Simulation summary

Compound  System  Method  Remark  Initial-state ΔBE(O 1s) vs. the O mean in the defect-free film [eV]  Initial-state contribution to the O 1s binding energy shift, referenced to the same atom with no defect present [eV]
InGaZnO4 in a low-density amorphous state at 4.75 g/cm³  O atom (bonded to 2 Ga and 1 Zn; 3.84 Å from the defect) at an O vacancy holding one H (charge +1; as H on metal; the missing O was bonded to 1 In, 1 Ga and 1 Zn; nearest metals Zn at 1.8 Å, Ga at 2.2 Å, In at 2.2 Å, Ga at 3.2 Å and Zn at 3.7 Å)  r2SCAN  not checked against measurements; a learned potential made the glass; without the cell's charged background, about 0.2 eV higher per unit of positive charge; with the core hole its sign may differ  0.33  0.09